Within DFT (LDA), Mo at the Pd position in L12 SnPd₃ (1 in 24) (remark: doubtful) is found to have a net spin magnetic moment per cell of 2.09 μ_B and a largest atomic spin magnetic moment of 1.103 μ_B.